## MnCs$_2$Br$_4$ (I4/mmm, tetragonal)
HSE06 results
remark: not the ground state
theoretical density: 3.993 g/cm³
average distance from each atom to its closest neighbor: 2.984 Å
a: 5.474 Å
cell length c: 17.78 Å
mean distance between the cesium site and the 9 closest atoms: 3.785 Å
lab value: MnCs2Br4 (orthorhombic, Pnma): density = 3.81 g/cm³ (flotation)

## Pd$_2$HfLi (Fm$\bar{3}$m, cubic), on the lattice of MgHfPd2
BLYP results
calculated bandgap: 0.00 eV